DFT results

ordered LaB2O4Br0.5Cl0.5 (P1) was studied in PBE (remark: doubtful: it includes the strain energy of another functional's geometry), where its enthalpy of mixing ΔH_mix from the P-1 end members LaB2O4Cl and LaB2O4Br equals 1.502 meV/atom. Within PBE, ordered Ba1.5Sr0.5InTaO6 (I4mm) (remark: doubtful: the cell and its end members may not have kept one structure) is found to have an enthalpy of mixing ΔH_mix from the P4/mmm end members Ba2InTaO6 and Sr2InTaO6 of -0.081 meV/atom.